Computed values

Formula; Symmetry; Case; Method; Remark; CBM depth below vacuum [eV]
In2Sr2O5; -; film with its surfaces parallel to the (100) planes, approximately 14 Å thick, indexed in the ordered unit cell, with Ba on the outermost Sr sites; DFT (r2SCAN); -; 1.63
CsNa2CuS2; I4/mmm; (100) surface, 4.9 Å film; DFT (PBEsol); -; 1.76
CdPb4STe4; R-3m, No. 166; (11-20) slab, film thickness 8.8 Å; vdW-DF2; -; 4.07
CdMgTe2; Pmc2_1, No. 26; (110) slab, film thickness 7.9 Å; BLYP+D3(BJ); -; 3.23
Mg6S5Se; C2/m, No. 12; (010) slab, film thickness 11.1 Å; hybrid DFT (HSE06); -; 2.99
VOBr2; Immm, No. 71; freestanding sheet, 2-layer; r2SCAN+D3(BJ); -; 6.42
CrBaS2; P4/nmm, No. 129; (100) slab, film thickness 11.4 Å; hybrid DFT (HSE06); doubtful; 2.90
chalcopyrite ZnSiSb2; -; (110) slab, film thickness 8.5 Å; DFT (PBEsol); -; 4.57
Rb5Cl4I; C2/m; (010) surface, 9.4 Å film; hybrid DFT (HSE06); -; 1.29
GeS; -; freestanding sheet; HISS; doubtful; 3.83
PbLiCsSe2; -; film with its surfaces parallel to the (001) planes, approximately 10 Å thick, indexed in the ordered unit cell, with K on the outermost Cs sites; DFT (LDA); -; 2.89
Ga2TeSe; P63mc; sheet, 1 layer; r2SCAN+D3(BJ); doubtful; 3.97